First-principles data

Q: What does PBEsol give for Sc3P2Bi (P6_3/mmc)?
A: The DOS near EF (about ±0.4 eV) is 0.403 states/eV per atom.

Task: estimate the revTPSS result for Sr2CuO2Cl2 (I4/mmm) (+3% [110] uniaxial strain).
Answer: DOS near EF (about ±0.2 eV) 0.131 states/eV per atom